the (100) Mo₄Re surface [C2/m] (thickness t = 6.4 Å) was studied in DFT-PBEsol, where its E_surf equals 3.50 J/m².
Within DFT-PBE, the (0001) surface of Ir2ZnSi2 [P-3m1] (11.0 Å film) is found to have an E_surf of 1.30 J/m².